DFT results

## Ta2Pt2SSe7 (Pm), ε_biax = +2.25% in the (001) plane, all other strains zero
optB88-vdW results
N(E) within ~0.4 eV of EF: 0.371 states/eV per atom

## Ta2AlN3 (P-6)
MACE-MPA-0 (machine-learned potential) results
volume: 10.8 Å³/atom

## InNbS4 (P-6m2)
PBE+D3(BJ) results
N(E) within ~0.2 eV of EF: 0.974 states/eV per atom

## InBN2 (P-6m2)
rVV10 results
remark: without LO-TO splitting
maximum zone-center phonon frequency (no LO-TO splitting): 865 cm⁻¹

## HfZrTiN3 (P3m1), under biaxial strain of +0.75% in the (0001) plane
PW91 results
N(E) within ~0.2 eV of EF: 0.357 states/eV per atom

## ZrTiSe2S2 (P3m1), under biaxial strain of +0.5% in the (0001) plane
PBE+D3(BJ) results
volume: 21.3 Å³/atom

## Ce (Cmcm)
GGA-PBEsol results
total energy with respect to the face-centered cubic phase: 20.18 meV atom⁻¹

## oldhamite (CaS), under biaxial strain of +2.4% in the (111) plane
PET-OMat-S (machine-learned potential) results
lowest zone-centre optic mode frequency (negative when imaginary): 197.9 cm⁻¹

## ZrTa3Nb4N8 (P3m1), at p = 3 GPa
r²SCAN results
volume: 10.7 Å³/atom

## ScYAl2O6 (P-3m1)
GGA-PBE results
mass density: 4.170 g/cm3
average nearest-neighbor distance ⟨dNN⟩: 1.937 angstrom
lattice parameter a: 3.359 angstrom
cell parameter along the c axis: 11.57 angstrom
⟨d⟩ from the Sc site to its 6 NNs: 2.167 angstrom

## 1T-IrTe2, ε_biax = +3% in the (0001) plane, all other strains zero
LDA results
N(E) within ~0.2 eV of EF: 0.642 states/eV per atom
mean carrier speed at the Fermi energy: 5.213 10⁵ m/s

## AlB2 (P6/mmm), under biaxial strain of -1.5% in the (0001) plane
GGA-PBEsol results
lowest zone-centre optic mode frequency (negative when imaginary): 320.0 cm⁻¹